Simulation summary

[TASK] an O vacancy with added SH near the interface of amorphous Al2O3 on amorphous InGaZnO4, 0.6 Å into the amorphous Al2O3 from interface 1 (remark: one site in one model; one charge is only metastable; the glass itself may hold the carrier; the passivant doesn't stay bonded at the defect; the defect moves or rebonds away from this site; includes a wider rearrangement of the stack; its depth differs with its charge; the same calculation in HSE06 missed its lab check): +5/+3 CTL referenced to the VBM of amorphous InGaZnO₄ = 0.26 eV
[HISS] interstitial B near the interface of amorphous SiO2 on amorphous InGaZnO4, 0.6 Å into the amorphous SiO2 from interface 2, bonded to 3 O at charge +3, bonded to 3 O at charge +1 (remark: one site in one model; a metastable level in HSE06; not converged with the cell's size; the same calculation in HSE06 missed its lab check): +2/+1 CTL referenced to the VBM of amorphous InGaZnO₄ = 2.34 eV
[HISS] W replacing Ga near the interface of an amorphous HfO₂ layer on amorphous InGaZnO₄, 2.8 Å deep in a-InGaZnO₄, measured from interface 1 (remark: one site in one model; one charge is only metastable; the glass itself may hold the carrier; includes a wider rearrangement of the stack): +3/+2 CTL referenced to the VBM of amorphous InGaZnO₄ = 4.52 eV, +3/+1 CTL referenced to the VBM of amorphous InGaZnO₄ = 3.78 eV